α-alumina (#167), scandium replacing aluminum, charge +1, spin 1/2, about C1 symmetry, nucleus: O with 4 Al at 1.89 to 2.07 Å, 2.39 Å from the atom with the most spin
functional: r2SCAN on HSE06 geometries
remark: in a test radical the isotropic part was over 25% off the all-electron value
¹⁷O isotropic hyperfine coupling constant: -40.8 MHz
anisotropic ¹⁷O hyperfine coupling constant b (A∥ = a + 2b): -43.6 MHz

monoclinic ZrO2 (P21/c), F on O's site next to Ge on Zr's site, charge 0, spin 1/2, on the O site with 3 Zr at a mean 2.09 Å, about C1 symmetry, nucleus: O with 1 Ge at 1.83 Å and 2 Zr at 2.07 to 2.17 Å, 1.83 Å from the atom with the most spin
functional: HSE06 hybrid DFT
remark: this charge is never the stable one
¹⁷O isotropic hyperfine coupling constant: -44.2 MHz
anisotropic ¹⁷O hyperfine coupling constant b (A∥ = a + 2b): -11.7 MHz
¹⁷O quadrupolar coupling constant C$_{Q}$: -4.01 MHz
EFG asymmetry (V$_{xx}$ − V$_{yy}$)/V$_{zz}$: 0.24
Voronoi spin population of the atom: 0.068 electrons
s contribution to the site's PAW-sphere spin magnetisation: 0.005 electrons

monoclinic hafnium oxide (#14), pair made of silicon replacing hafnium and tin replacing hafnium, charge +1, spin 1/2, about C1 symmetry, nucleus: O with 4 Hf at 2.14 to 2.31 Å, 2.48 Å from the atom with the most spin
functional: DD-PBE0 on HSE06 geometries
¹⁷O isotropic hyperfine coupling constant: -15.1 MHz
anisotropic ¹⁷O hyperfine coupling constant b (A∥ = a + 2b): -7.88 MHz
¹⁷O quadrupolar coupling constant C$_{Q}$: -0.81 MHz
Voronoi spin population of the atom: 0.044 electrons

ordered Hf$_{0.5}$Zr$_{0.5}$O$_{2}$ (#7), pair made of tungsten replacing hafnium and a vacant zirconium site, polar orthorhombic phase, Hf and Zr in alternate (001) planes, charge -1, spin 1/2, about C1 symmetry, nucleus: O with 2 Hf at 2.16 to 2.29 Å, 2 Zr at 2.18 to 2.27 Å and 1 O at 2.22 Å, 2.22 Å from the atom with the most spin
functional: DD-PBE0 on HSE06 geometries
remark: this charge is never the stable one
¹⁷O isotropic hyperfine coupling constant: -48.3 MHz
anisotropic ¹⁷O hyperfine coupling constant b (A∥ = a + 2b): -28.7 MHz
¹⁷O quadrupolar coupling constant C$_{Q}$: -2.42 MHz
Voronoi spin population of the atom: 0.169 electrons

monoclinic gallium oxide, pair made of hafnium replacing gallium and magnesium replacing gallium, charge +1, spin 1/2, on the Ga site with 6 O at a mean 2.00 Å and the Ga site with 6 O at a mean 2.00 Å, about C1 symmetry, nucleus: O with 3 Ga at 1.84 to 1.96 Å, 3.03 Å from the atom with the most spin
functional: DD-PBE0 on HSE06 geometries
¹⁷O isotropic hyperfine coupling constant: -4.13 MHz
anisotropic ¹⁷O hyperfine coupling constant b (A∥ = a + 2b): -3.94 MHz
¹⁷O quadrupolar coupling constant C$_{Q}$: 4.72 MHz
Voronoi spin population of the atom: 0.020 electrons